Computed values

formula & symmetry & system & functional & remark & average DOS within approximately ±0.2 eV of the Fermi level [states/eV per atom] \\
\hline
MgAg₂Zn₆ & C2/m, #12 & - & r²SCAN+SOC & - & 0.236 \\
Sr₂Zn₃Ga₄Si & P4̄m2, #115 & - & WC & - & 0.287 \\
Pb₂Ge₃C & Cm, #8 & at 4 GPa & DFT (PBEsol) & - & 0.132 \\
W2Co3PtNi2 & Pmm2 & - & r²SCAN+rVV10 & - & 0.721 \\
MnZr₃O & Cmcm, #63 & - & HSE06 hybrid DFT & - & 0.333 \\
Pt₃Ge & I4/mcm, #140 & at 6 GPa & DFT (PBEsol) & doubtful: the average over energy may be far from the value at the Fermi level itself, and can even change the other way & 0.241 \\
FeCo₄Sn₅ & P4/mmm, #123 & using the FeCo₄Ga₅ cell parameters & OFR2 & - & 0.770 \\
Ag₆ZnGa & P6̄m2, #187 & at 9 GPa & DFT (PBEsol) & doubtful: the k-mesh, or the interpolation on it, may be too coarse & 0.263 \\